DFT results

Mo₂SeTe₃ (P3m1, no. 156), +2.4% (0001) biaxial strain | LDA (remark: doubtful: the gap is so narrow that the bands may be inverted) | conduction-band effective mass: 0.78 m_0
SrPbTi₂O₆ (P4/mmm, no. 123) | GGA-PBE (remark: doubtful) | conduction-band effective mass: 0.63 m_0
HZO (Pmmm, no. 47) | LAK (remark: doubtful) | conduction-band effective mass: 0.81 m_0
GeTiO₄ (P-4m2, no. 115) | GGA-PBE | conduction-band effective mass: 0.38 m_0